At the r2SCAN+SOC level, Hf5CN4 (110) (C2/m, No. 12) (9.1 Å thin film) shows a mean density of states in a window of roughly ±0.2 eV centred on E_F of 0.319 states/eV per atom. At the PBEsol level, the neutral point defect Tl_{i} in Cs4TlCl5 (I4, No. 79) (periodic cell with 40 atoms) shows a net spin magnetization integrated over the cell of 1 Bohr magnetons and a maximum spin magnetic moment on a single atom of 0.173 Bohr magnetons. According to PBEsol, ZrTiGe2O8 (010) (Cmm2, No. 35) (9.8 Å thin film) has an ionization potential of 7.12 eV. According to N12, Ru4Al3B2 (P4/mmm, No. 123) has a mean density of states in a window of roughly ±0.4 eV centred on E_F of 0.290 states/eV per atom. At the MACE-MPA-0 (machine-learned potential) level, CaZrP2O8 (C2/m, No. 12) shows a Hill-averaged shear modulus G_H of 42.70 GPa, a modulus of elasticity (Hill average) of 104.1 GPa, a VRH Poisson's ratio of 0.219, a polycrystalline longitudinal elastic wave velocity v_l of 6.082 km s⁻¹, a polycrystalline transverse sound velocity of 3.647 km s⁻¹ and a Debye temperature (elastic) of 500.2 K. At the r2SCAN+SOC level, CaPtGe (001) (P2_1/c, No. 14) (10.5 Å thin film) shows a calculated electronic band gap of 0.00 eV. According to EAM (force field), PtCu6 (P-1, No. 2) (remark: doubtful: it relaxed to a cell whose proportions differ from the given one's by over 8%) has a volume per atom of 11.8 Å^3/atom. According to HSE06, RbEuS2O8 (C2/c, No. 15) has a calculated largest E_g near the Fermi energy of 3.727 eV, a calculated E_LUMO − E_HOMO of 2.924 eV and a maximum spin magnetic moment on a single atom of 5.979 Bohr magnetons. According to HSE06, the neutral point defect V_{Lu} in LuH2O2Cl (P2_1/m, No. 11) (periodic cell with 24 atoms) has a calculated largest E_g near the Fermi energy of 3.984 eV, a calculated E_LUMO − E_HOMO of 1.318 eV, a net spin magnetization integrated over the cell of 3 Bohr magnetons and a maximum spin magnetic moment on a single atom of 1.028 Bohr magnetons. According to LDA, Pb6S5Te (P2/m, No. 10) has a formation energy per atom of -0.55 eV/atom. At the LDA level, the point defect H_{O} (1-fold site) in Sn3PO4F3 (P1, No. 1) (1-in-12 replacement) shows a net spin magnetization integrated over the cell of 1 Bohr magnetons and a maximum spin magnetic moment on a single atom of 0.296 Bohr magnetons. At the PBEsol level, CsCuSe (Cmcm, No. 63) shows a K_0 of 16 GPa. Experimentally, InCl3 (C2/m) has a formation enthalpy of -1.392 eV/atom (298 K). According to rev-vdW-DF2, indium trichloride (C2/m, No. 12) has a formation energy per atom of -1.25 eV/atom. At the SOGGA level, Ni3Fe (100) (P4/nmm, No. 129) (6.1 Å thin film) (remark: doubtful: it includes the strain energy of another functional's geometry) shows a surface energy γ of 2.87 J m⁻². At the r2SCAN level, Ru3RhAl4 (P4/mmm) shows a mean density of states in a window of roughly ±0.2 eV centred on E_F of 0.592 states/eV per atom. At the HISS level, ordered Sr0.5Ca1.5Zn (P4mm, No. 99) shows a mean density of states in a window of roughly ±0.2 eV centred on E_F of 0.681 states/eV per atom. At the AM05 level, Zr2B (R-3m, No. 166) shows a mean density of states in a window of roughly ±0.4 eV centred on E_F of 0.694 states/eV per atom. At the r2SCAN level, the point defect Zn_{Cu} in ScCuSnS3 (P2_1/m, No. 11) (1-in-6 replacement) shows a ΔE_sub of 0.42 eV. According to r2SCAN, La2PtPd2 (Immm, No. 71) has a mean density of states in a window of roughly ±0.2 eV centred on E_F of 0.536 states/eV per atom. According to MACE-MPA-0 (machine-learned potential), CaAu2GaAl (P4/nmm, No. 129) has a lowest Γ-point phonon frequency excluding acoustic modes (imaginary reported as negative) of 34.25 cm⁻¹. According to PET-OMat-S (machine-learned potential), Ir3RhCo4 (11-20) (R3m, No. 160) (4.0 Å thin film) has a surface energy γ of 2.49 J m⁻². At the BEEF-vdW level, the point defect Zn_{Cu} in SrNiCuGa (R3m, No. 160) (1-in-8 replacement) shows a mean density of states in a window of roughly ±0.4 eV centred on E_F of 0.551 states/eV per atom. According to r2SCAN-L, Ba2CuAu3P8 (C2, No. 5) (remark: doubtful: it includes the strain energy of another functional's geometry) has a formation energy per atom of -0.50 eV/atom. At the r2SCAN level, a vanadium substitutional on Ge in tetragonal germanium oxide (1-in-8 replacement) (remark: doubtful) shows a ΔE_sub of -2.40 eV. At the mTASK level, ZrTa2Al4 (101) (I4/mmm, No. 139) (4.2 Å thin film) shows a vacuum work function of 4.28 eV. According to BLYP, Ba2N2F (010) (C2/c, No. 15) (4.1 Å thin film) has a mean density of states in a window of roughly ±0.2 eV centred on E_F of 0.440 states/eV per atom. According to r2SCAN+SOC, Al substituting for Zn in ZnNi2Se4 (I41/amd) (1 in 4) (remark: doubtful: it includes the strain energy of another functional's geometry) has a ΔE_sub of -0.46 eV. According to PBEsol, AgInSe2 (R-3m) has a mean density of states in a window of roughly ±0.4 eV centred on E_F of 0.362 states/eV per atom. At the HSE12 level, Zr3RuO (110) (Cmcm, No. 63) (12.6 Å thin film) shows a vacuum work function of 3.30 eV. At the rVV10 level, ThNiAl (10-10) (P-62m, No. 189) (18.0 Å thin film) (remark: doubtful: it includes the strain energy of another functional's geometry) shows a surface energy γ of 1.62 J m⁻². According to PBEsol, the (110) surface of Sc4ZrNi5 (P4/mmm) (8.8 Å film) has a surface energy γ of 1.44 J m⁻². At the r2SCAN level, a neutral Ti interstitial in HfTi3Ga2 (Pmc21) (24-atom cell, from the pure elements) shows a defect formation enthalpy ΔH_f of 2.29 eV.